Calculated properties

Q: What does DFT-r2SCAN give for Al8SiCN4S2 (space group Amm2)?
A: The volume per atom is 13.8 Å3/atom.